First-principles data

formula & system & theory & remark & result \\
\hline
N2O(ads) → N2(ads) + O(ads) on Mo(110) at a PhEt precoverage of 1.7 nm⁻² & 1.75 nm² cell, PhEt: ethylbenzene & harmonic transition-state theory on RPBE//rev-vdW-DF2 & it may split as it lands; the layer rearranges into a higher form than its reference, and a lower one may exist; the search may have missed a lower arrangement of the layer; no saddle was found on the path & log10 of the forward rate constant in s⁻¹ at 200 °C 11.2; log10 of the forward rate constant in s⁻¹ at 300 °C 11.6; log10 of the forward rate constant in s⁻¹ at 400 °C 11.9 \\
elementary step CH3OH* + * → CH3* + OH* on Ir(100) & - & harmonic transition-state theory on rev-vdW-DF2 & this method missed its lab check on barriers & log10 of the forward rate constant in s⁻¹ at 200 °C -2.2; log10 of the forward rate constant in s⁻¹ at 300 °C 0.6; log10 of the forward rate constant in s⁻¹ at 400 °C 2.5; log10 of the backward rate constant in site⁻¹ s⁻¹ at 300 °C and unit coverages -5.4; base-10 logarithm of the reactive sticking coefficient at 300 °C -9.5 \\
reaction Al(C2H5)3Cl* → Al(C2H5)2Cl* + C2H5* on Al/Cu-terminated θ-CuAl2(101) & - & harmonic transition-state theory on RPBE//rev-vdW-DF2 & an earlier saddle may be higher; only an estimate, as no saddle converged & log10 of the forward rate constant in s⁻¹ at 200 °C 11.9; log10 of the forward rate constant in s⁻¹ at 300 °C 12.0; log10 of the forward rate constant in s⁻¹ at 400 °C 12.1; log10 of the backward rate constant in site⁻¹ s⁻¹ at 300 °C and unit coverages 5.5 \\
the reaction SiH3N(CH3)2* → SiH2N(CH3)2* + H* on Si-terminated IrSi(011) (axes b < a < c) precovered with 7.6 Cl per nm² & 1.57 nm² cell & harmonic transition-state theory on rev-vdW-DF2 & this method missed its lab check on clean surfaces' barriers; it may split as it lands; the layer rearranges into a higher form than its reference, and a lower one may exist; may be too fast, as any rise to the separated fragments isn't counted & log10 of the forward rate constant in s⁻¹ at 200 °C 4.6; log10 of the forward rate constant in s⁻¹ at 300 °C 5.4; log10 of the forward rate constant in s⁻¹ at 400 °C 6.0 \\
the reaction SiF2I2* → SiFI2* + F* on Si-terminated HfSi(210) (axes b < c < a) & - & harmonic transition-state theory on optB88-vdW//rev-vdW-DF2 & the same calculation in rev-vdW-DF2 missed its lab check on barriers; an adsorbate has partly split; it probably has a faster way to split & log10 of the forward rate constant in s⁻¹ at 200 °C 5.2; log10 of the forward rate constant in s⁻¹ at 300 °C 6.6; log10 of the forward rate constant in s⁻¹ at 400 °C 7.5 \\
AlCl3 + NiCl2 → AlCl4 + NiCl reaction with all species adsorbed on Al-terminated NiAl(100) & - & harmonic transition-state theory on optB88-vdW//rev-vdW-DF2 & the same calculation in rev-vdW-DF2 missed its lab check on barriers; close to its periodic image, so may depend on the cell's size & log10 of the forward rate constant in s⁻¹ at 200 °C, per site at unit coverages 4.4; log10 of the forward rate constant in s⁻¹ at 300 °C, per site at unit coverages 5.9; log10 of the forward rate constant in s⁻¹ at 400 °C, per site at unit coverages 6.9; log10 of the backward rate constant in site⁻¹ s⁻¹ at 300 °C and unit coverages 8.1 \\
PF(a) → F(a) + P(a) dissociation step on the Si-terminated Mo5Si3(110) facet & - & harmonic transition-state theory on optB88-vdW//rev-vdW-DF2 & the same calculation in rev-vdW-DF2 missed its lab check on barriers & log10 of the forward rate constant in s⁻¹ at 200 °C 10.4; log10 of the forward rate constant in s⁻¹ at 300 °C 10.8; log10 of the forward rate constant in s⁻¹ at 400 °C 11.0; log10 of the backward rate constant in site⁻¹ s⁻¹ at 300 °C and unit coverages 1.7 \\
Ti(CH3)Cl3* + SiI3* → Ti(CH3)Cl2* + SiClI3* step on the (0001) surface of Ti5Si3 with mixed Si/Ti termination & - & harmonic transition-state theory on r²SCAN+rVV10//rev-vdW-DF2 & the same calculation in rev-vdW-DF2 missed its lab check on barriers; run without spin, with rev-vdW-DF2's change with spin added; the program warned about an electronic state; only an estimate, as no saddle converged & log10 of the forward rate constant in s⁻¹ at 200 °C, per site at unit coverages -6.9; log10 of the forward rate constant in s⁻¹ at 300 °C, per site at unit coverages -3.5; log10 of the forward rate constant in s⁻¹ at 400 °C, per site at unit coverages -1.1 \\
reaction SiH2Cl2* → SiHCl2* + H* on Si-terminated MnP-type RhSi(011) (axes b < a < c) precovered with 4.4 CH2CHCH2 per nm² & A = 1.58 nm² & harmonic transition-state theory on rev-vdW-DF2 & this method missed its lab check on clean surfaces' barriers; the layer rearranges into a higher form than its reference, and a lower one may exist; DFT didn't follow the whole path & log10 of the forward rate constant in s⁻¹ at 200 °C -0.9; log10 of the forward rate constant in s⁻¹ at 300 °C 1.2; log10 of the forward rate constant in s⁻¹ at 400 °C 2.7; log10 of the backward rate constant in site⁻¹ s⁻¹ at 300 °C and unit coverages -1.4; log10 of the reactive sticking coefficient at 300 °C, neglecting site blocking by the layer -11.6 \\
cleavage of SiHCl3* into SiCl3* + H* on a NiSi2(111) slab terminated by Si and pre-covered by 5.2 CH2CHCH2 per nm² & A = 1.15 nm² & harmonic transition-state theory on r²SCAN+rVV10//rev-vdW-DF2 & the same calculation in rev-vdW-DF2 missed its lab check on clean surfaces' barriers; the surface itself rearranges; the layer has a lower arrangement that the search missed; the search may have missed a lower arrangement of the layer; no saddle was found on the path; may be too fast, as any rise to the separated fragments isn't counted & log10 of the forward rate constant in s⁻¹ at 200 °C 2.2; log10 of the forward rate constant in s⁻¹ at 300 °C 4.2; log10 of the forward rate constant in s⁻¹ at 400 °C 5.7 \\
the reaction CHC(CF3)O* + O* → CC(CF3)O* + OH* on Rh(100) & - & harmonic transition-state theory on rev-vdW-DF2 & this method missed its lab check on barriers & log10 of the forward rate constant in s⁻¹ at 200 °C, per site at unit coverages 4.5; log10 of the forward rate constant in s⁻¹ at 300 °C, per site at unit coverages 5.9; log10 of the forward rate constant in s⁻¹ at 400 °C, per site at unit coverages 6.9; log10 of the backward rate constant in site⁻¹ s⁻¹ at 300 °C and unit coverages 7.3 \\
the reaction Al(N(CH3)2)Cl2* → AlCl2* + N(CH3)2* on Al/Ru-terminated RuAl(110) & - & harmonic transition-state theory on r²SCAN+rVV10//rev-vdW-DF2 & the same calculation in rev-vdW-DF2 missed its lab check on barriers; the slab's lower magnetic state isn't used & log10 of the forward rate constant in s⁻¹ at 200 °C 5.7; log10 of the forward rate constant in s⁻¹ at 300 °C 7.0; log10 of the forward rate constant in s⁻¹ at 400 °C 7.8; log10 of the backward rate constant in site⁻¹ s⁻¹ at 300 °C and unit coverages 12.3; base-10 logarithm of the reactive sticking coefficient at 300 °C 0.0 \\